We ran r2SCAN+D3(BJ) on a 2D slab of ScAlSe₃ in No. 156 (1 layer) and found that its cleavage energy is 0.40 J/m2. When a sheet of Hf3S4Se2 in Cm (2 layers) is calculated with PBE+D3(BJ), the cleavage energy is 0.41 J/m2.